Computed values

Sr2LaNbO6 (No. 123)
functional: SevenNet-0 (machine-learned potential)
volume: 16.4 Å³/atom

Co5AuSn2 (Amm2)
functional: GGA-PBEsol
volume: 13.3 Å³/atom